{"compound": "hydroxylated (-111) surface of monoclinic HfO2 with 2.3 terminal and 2.3 bridging OH groups per nm²", "system": "surface O atom (bonded to H, O and Hf; donating an H bond to F; 0.1 Å below the adsorbate-free surface's top heavy atom) beside reacted F2 (split into 2 × F (on Hf)), 0.76 nm⁻² coverage", "method": "r2SCAN on r2SCAN+rVV10 geometries", "remark": "other products may be lower", "Bader charge of O (ground state) [e]": -0.73}
{"compound": "bare Si(100), with buckled dimers (p(2×2))", "system": "Si atom (bonded to F and 3 C) of intact adsorbed SiMe3F, coverage 0.85 per nm²", "method": "r2SCAN+rVV10", "remark": "at best metastable, as a reacted form is lower", "bond length Si-F [Å]": 1.70, "shortest bond length Si-C [Å]": 1.84, "longest bond length Si-C [Å]": 1.85, "height above the adsorbate-free surface's top heavy atom [Å]": 2.7}
{"compound": "t-ZrO2:Cr (P42/nmc) with 18.8% Cr on the cation sublattice and 4.69% charge-compensating V_O on the O sublattice", "system": "stress-free, Zr26Cr6O61 SQS supercell, one configuration", "method": "r2SCAN meta-GGA", "remark": "the same calculation in r2SCAN+rVV10 missed its lab check; the tetragonal cell is distorted, and is tetragonal only on average", "mean static permittivity (at fixed strain)": 28.9, "lowest principal static permittivity (at fixed strain)": 23.7, "middle principal static permittivity (at fixed strain)": 27.8, "highest principal static permittivity (at fixed strain)": 35.3}
{"compound": "the gas-phase reaction Ti(OMe)4 + HF → TiF(OMe)3 + MeOH", "method": "ωB97M(2)//PBE0-D3(BJ)", "remark": "not checked against measurements", "reaction enthalpy at 298 K [kJ/mol]": -46.3}
{"compound": "a-In-Ga-O (cation ratio In:Ga = 1:1)", "system": "H atom (neighbours In at 1.95 Å (which has 5 O); nearest O at 2.05 and 2.26 Å) with the most spin in its sphere at interstitial H (charge 0; as H on metal; nearest metals In at 1.9 Å, Ga at 2.3 Å, In at 2.5 Å, Ga at 2.9 Å and In at 3.1 Å)", "method": "HSE06 on r2SCAN geometries", "remark": "a learned potential made the glass; the structure isn't a minimum in HSE06; this form is never the stable one in HSE06", "net s spin on the atom (in its PAW sphere) [electrons]": 0.256}
{"compound": "Cp adlayer on Al-terminated Al3Ti(110)", "system": "cell cross-section 1.4 nm^2", "method": "rev-vdW-DF2", "remark": "not checked against measurements", "mean formation energy per adsorbate (0.7 per nm², against CH4(g) and H2(g)) [eV]": 5.18, "mean formation energy per adsorbate (1.4 per nm², against CH4(g) and H2(g)) [eV]": 5.17, "mean formation energy per adsorbate (2.1 per nm², against CH4(g) and H2(g)) [eV]": 5.21, "mean formation energy per adsorbate (2.9 per nm², against CH4(g) and H2(g)) [eV]": 5.29, "mean formation energy per adsorbate (3.6 per nm², against CH4(g) and H2(g)) [eV]": 5.39, "mean formation energy per adsorbate (4.3 per nm², against CH4(g) and H2(g)) [eV]": 5.47}
{"compound": "isolated Mo atom adsorbed at the B-type ledge of Cu(111) (triangular microfacet geometry)", "method": "r2SCAN+rVV10", "remark": "this method missed its lab check on metal adatoms; one such structure, met by chance", "adsorption energy from the free atom, once it has entered or rearranged the surface [eV]": -3.507}
{"compound": "Ga4Ca", "space_group": "I4/mmm", "system": "r2SCAN-relaxed structure", "method": "LAK + Boltzmann transport with a constant mean free path", "remark": "the same calculation in r2SCAN missed its lab check; so anisotropic that a polycrystal's value can lie far from the mean", "ordinary weak-field Hall coefficient at 295 K (negative if electron-like) (field along a) [×10⁻¹⁰ m³/C]": 4.48, "ordinary weak-field Hall coefficient at 295 K (negative if electron-like) (field along c) [×10⁻¹⁰ m³/C]": 6.52, "ordinary weak-field Hall coefficient at 295 K (negative if electron-like) (averaged over directions) [×10⁻¹⁰ m³/C]": 5.16}
{"compound": "amorphous SiO2 surface with an OH density of 4.1 nm⁻²", "system": "reaction O-H* + HfI4 → O-HfI3* + HI at a full inhibitor layer of trimethoxy(propyl)silane (bound by Si(nPr)(OMe)3 + H* → SiC5H13O2* + CH4O; 2.8 per nm²), less one molecule per cell,, simulation cell cross-section 1.45 nm²", "method": "r2SCAN+rVV10", "remark": "one patch of a glass that a learned potential made; the slab has a lower form", "reacting H-I distance at the transition state [Å]": 1.77, "reacting Hf-O distance at the transition state [Å]": 2.01, "reacting O-H distance at the transition state [Å]": 1.36, "reacting Hf-I distance at the transition state [Å]": 3.41}
{"compound": "Ni2CaGe2", "space_group": "I4/mmm", "system": "r2SCAN-relaxed structure", "method": "r2SCAN + Boltzmann transport with a constant mean free path", "remark": "this method missed its lab check; the bands' parts of the mean Hall coefficient nearly cancel, so unequal scattering could change even its sign", "ordinary weak-field Hall coefficient at 295 K (negative if electron-like) (field along a) [×10⁻¹⁰ m³/C]": 0.234, "ordinary weak-field Hall coefficient at 295 K (negative if electron-like) (field along c) [×10⁻¹⁰ m³/C]": 0.862, "ordinary weak-field Hall coefficient at 295 K (negative if electron-like) (averaged over directions) [×10⁻¹⁰ m³/C]": 0.443}
{"compound": "amorphous In-Ga-Zn oxide (In:Ga:Zn = 1:3:6)", "system": "Zn atom (bonded to 4 O; 3.95 Å from the defect) at interstitial H (charge -1; as a hydroxyl; nearest metals Ga at 2.4 Å, Zn at 2.6 Å, In at 2.7 Å, In at 2.7 Å and Zn at 3.0 Å)", "method": "HSE06 on r2SCAN geometries", "remark": "such values missed their lab check; a learned potential made the glass; metals trap two of the electrons, and in HSE06 such forms are almost never as stable as charge +1", "quadrupole coupling C_Q of ⁶⁷Zn [MHz]": 15.4}
{"compound": "perovskite polymorph of SrTiO3", "system": "(110) film clamped to the lattice of CaRuO3, space group Imm2, pseudocubic axes a ≤ b", "method": "DFT (PBEsol)", "remark": "not checked against measurements; functionals disagree on whether it's polar; the cell is polar, so this may be a frozen ferroelectric's response; omits the quantum motion that keeps real SrTiO3 non-polar", "ionic polarization from formal charges [μC/cm²]": 7.0}
{"compound": "adsorbed CH3N(CH2)NH2 on Ir(111)", "method": "rev-vdW-DF2", "shortest bond from adsorbate C to surface Ir [Å]": 2.09, "shortest bond from adsorbate N to surface Ir [Å]": 2.13, "longest C-N bond length within the adsorbate [Å]": 1.50, "N-N bond length within the adsorbate [Å]": 1.47}
{"compound": "the gas-phase dissociation SiEt(OMe) → Si(OMe) + C2H5", "method": "CCSD(T)//ωB97X-D3(BJ)", "remark": "not checked against measurements", "bond dissociation energy at 0 K [eV]": 2.96}
{"compound": "Sn6Ru3Ba", "space_group": "Cmcm", "system": "geometry optimized at the r²SCAN level, axis convention c < a < b", "method": "LAK + Boltzmann transport with a constant mean free path", "remark": "not checked against measurements", "transverse orbital magnetoresistance Δρ/ρ (averaged over three axes, with field times mean free path at 100 T nm) [%]": 2.6, "transverse orbital magnetoresistance Δρ/ρ (averaged over three axes, with field times mean free path at 1000 T nm) [%]": 91, "longitudinal orbital magnetoresistance Δρ/ρ (averaged over three axes, with field times mean free path at 100 T nm) [%]": 0.81, "longitudinal orbital magnetoresistance Δρ/ρ (averaged over three axes, with field times mean free path at 1000 T nm) [%]": 15}
{"compound": "β-Si3N4(0001) surface with OH and NH densities of 6.0 and 6.0 nm⁻², respectively", "system": "inhibitor layer of (dimethylamino)trimethylsilane (bound by SiMe3(NMe2) + H* → SiC3H9* + C2H7N), simulation cell cross-section 1.50 nm²", "method": "optB88-vdW//r2SCAN+rVV10", "remark": "r2SCAN+rVV10 missed its lab check on layers' densities and losses; the slab has a lower form", "reaction energy per added molecule (from 0 to 0.7 per nm²) [eV]": -1.08, "reaction energy per added molecule (from 0.7 to 1.3 per nm²) [eV]": -1.15, "reaction energy per added molecule (from 1.3 to 2 per nm²) [eV]": -1.19, "reaction energy per added molecule (from 2 to 2.7 per nm²) [eV]": -0.12}
{"compound": "P42/mnm SnO2 with [Sb_Sn] = 1.1×10²¹ cm⁻³ (4.17% of Sn sites)", "system": "neutral dopants in a periodic supercell, undoped r2SCAN lattice parameters, without SOC", "method": "LAK on r2SCAN geometries", "remark": "not checked against measurements", "band velocity relative to the undoped band's (corrected for the array's band folding, at the Fermi surface)": 1.01, "spectral weight kept by the unfolded band (at the Fermi surface) [%]": 93, "share of the band on Sb (at the Fermi surface) [%]": 7.8, "share of the band on the replaced atom before doping (at the Fermi surface) [%]": 2.3}
{"compound": "O segregant at the Al-terminated Mo(110)/α-Al2O3(0001) coincidence interface", "system": "one impurity atom per 0.77 nm², near-coincidence match of 11:4 surface cells, in-plane rotation 7.1°, misfit accommodated by straining Al2O3 2.4% and -3.9%", "method": "DFT (PBEsol)", "remark": "the same calculation in r2SCAN missed its lab check; an idealized interface, with no sites tried inside the Al2O3; the cell's two interfaces act on each other across the thin layer", "Rice-Wang change in the work of separation per solute atom (negative if embrittling) (solute on the Al2O3 fracture surface) [eV]": 4.69}
{"compound": "elementary step MoHO2I* + * → MoO2I* + H* on Mo(110)", "method": "harmonic transition-state theory on r2SCAN+rVV10//rev-vdW-DF2", "remark": "the same calculation in rev-vdW-DF2 missed its lab check on barriers", "log10 of the forward rate constant in s⁻¹ (200 °C)": 8.9, "log10 of the forward rate constant in s⁻¹ (300 °C)": 9.7, "log10 of the forward rate constant in s⁻¹ (400 °C)": 10.2}
{"compound": "Pd3Si", "space_group": "Pnma", "system": "geometry optimized at the r²SCAN level, axis convention c < a < b", "method": "r2SCAN + Boltzmann transport with a constant mean free path", "remark": "not checked against measurements", "transverse orbital magnetoresistance Δρ/ρ (averaged over three axes, with field times mean free path at 100 T nm) [%]": 3.1, "transverse orbital magnetoresistance Δρ/ρ (averaged over three axes, with field times mean free path at 1000 T nm) [%]": 84, "longitudinal orbital magnetoresistance Δρ/ρ (averaged over three axes, with field times mean free path at 100 T nm) [%]": 1.9, "longitudinal orbital magnetoresistance Δρ/ρ (averaged over three axes, with field times mean free path at 1000 T nm) [%]": 30}
{"compound": "dissociation of adsorbed Ru(CH3C(O)CHC(CH2)O) into Ru* and CH3C(O)CHC(CH2)O* on Ru(10-15)", "method": "r2SCAN+rVV10//rev-vdW-DF2", "remark": "this method puts whole depositions too far uphill", "reaction energy (each species adsorbed separately) [eV]": 0.30}
{"compound": "polar orthorhombic (Pca21) HfO2 with Ce on 37.5% of the cation sites", "system": "stress-free, one quasi-random Hf20Ce12O64 cell, uniform polarization reversal through the tetragonal structure", "method": "HSE06 on r2SCAN+rVV10 geometries", "remark": "the polar phase is strongly distorted", "calculated band gap (at the transition state) [eV]": 3.7}
{"compound": "adsorbed CH3OH on Rh(211)", "method": "rev-vdW-DF2", "zero-point energy change on adsorption [eV]": 0.04, "net Bader charge on the adsorbate [e]": 0.04, "work function change on adsorption (one adsorbate per 1.07 nm²) [eV]": -0.48, "highest harmonic wavenumber of the adsorbate [cm-1]": 3364}
{"compound": "gas-phase reaction [Mg(SiH3)2]2 → 2 Mg(SiH3)2", "method": "ωB97M-V//PBE0-D3(BJ)", "remark": "not checked against measurements", "dissociation enthalpy at 298 K [kJ/mol]": 91.3, "Gibbs energy of reaction at 298 K and 1 bar [kJ/mol]": 37, "Gibbs energy of reaction at 500 K and 1 bar [kJ/mol]": -1, "Gibbs energy of reaction at 700 K and 1 bar [kJ/mol]": -37}
{"compound": "amorphous InGaZnO4 (a-InGaZnO4)", "system": "O atom (neighbours Zn at 1.89 Å (which has 4 O), Ga at 1.92 Å (4 O), Ga at 2.09 Å (6 O), In at 2.18 Å (6 O)), no defects, quench #6, broadening = 1 eV, energy calibrated to expt. ZnO peak", "method": "LAK with a full core hole on r2SCAN geometries", "remark": "such values missed their lab check; a learned potential made the glass", "onset of the O K-edge absorption (where the cross-section reaches 0.25 Mb) [eV]": 532.87, "centroid of the O K-edge absorption (over 528 to 548 eV) [eV]": 538.72, "peak energy of the O K-edge absorption (1st of 4 peaks) [eV]": 534.8, "peak energy of the O K-edge absorption (2nd of 4 peaks) [eV]": 538.7, "peak energy of the O K-edge absorption (3rd of 4 peaks) [eV]": 541.1, "peak energy of the O K-edge absorption (4th of 4 peaks) [eV]": 546.5}
{"compound": "the Σ29 (520)[001] symmetric tilt grain boundary in bcc W", "method": "r2SCAN meta-GGA", "shortest W-W distance [Å]": 2.51}
{"compound": "HCl-adsorbed anatase TiO2(101) (3.4 HCl/nm², initially bare)", "system": "1.16 nm^2 surface supercell", "method": "r2SCAN+rVV10", "remark": "from a provisional projection", "mean Cl-Ti ICOHP (added Cl bonded to 1 Ti) [eV]": -4.24, "mean Cl-Ti bond order ICOBI (added Cl bonded to 1 Ti)": 0.87}
{"compound": "Al0.75Sc0.25N in the NaCl (B1) structure containing 2.08% indium on the metal sites", "system": "stress-free, Al35Sc12InN48 SQS supercell, one configuration", "method": "HSE06 on r2SCAN+rVV10 geometries", "remark": "the same calculation in r2SCAN+rVV10 missed its lab check", "energy relative to the wurtzite phase [meV per formula unit]": 179.9}
{"compound": "TiAl2", "space_group": "Cmmm", "system": "Al_Ti–V_Ti defect complex, cell chosen so that a < b", "method": "PBEsol + transition-state theory with r2SCAN vibrations", "remark": "the same calculation in r2SCAN missed its lab check on diffusion in compounds", "log10 of the defect's own diffusion coefficient in cm²/s at 300 °C (along c)": -26.4}
{"compound": "ZrN", "space_group": "Fm-3m", "system": "Ni at the Zr position (Ni_Zr)", "method": "RPBE on r2SCAN geometries", "remark": "not checked against measurements", "solution energy (against bulk Ni and bulk Zr) [eV]": 3.51}
{"compound": "hydroxylated bixbyite In2O3(111) surface with 3.4 bridging OH/nm²", "system": "band of the O-H stretch of OH bonded to two In (3 modes per cell), supercell cross-section 1.8 nm²", "method": "DFT (PBEsol)", "remark": "not checked against measurements", "infrared intensity (per cell, field normal to the surface) [km/mol]": 46}
{"compound": "gas-phase dissociation iPr-amd⁺ (rearranged) → (CH3)2CHNC(CH3)NC(CH3)2 + H⁺", "system": "parent molecule: the neutral radical of the N,N'-diisopropylacetamidinato ligand", "method": "ωB97M-V//ωB97X-D3(BJ)", "remark": "not checked against measurements", "dissociation energy at 0 K [eV]": 9.26}